r²SCAN run on WMo2C3 (P-6m2, #187), vanadium replacing molybdenum, 1 out of 8 finished: substitution energy = 0.03 eV